With ωB97M-V//ωB97X-D3(BJ), we obtain for the gas-phase dissociative electron attachment e⁻ + SbH2(tBu) → SbH2 + tBu⁻ (remark: not checked against measurements) a thermodynamic energy threshold E_thr at 0 K of 2.18 eV.
With DFT-PBEsol, we obtain for polar orthorhombic (Pca21) HfO2 with Y on 6.25% of the cation sites and Nb on 6.25% of the cation sites (stress-free, one quasi-random Hf28Y2Nb2O64 cell, uniform polarization reversal with oxygen crossing the cation planes, through Pbcm) (remark: not checked against measurements) a transition-state energy for polarization switching, relative to the initial polar state of 157.8 meV per formula unit, a ΔE(reversed − initial), same dopant site occupancy of 1.0 meV per formula unit and a half the switched polarization along c of 67.5 μC cm⁻².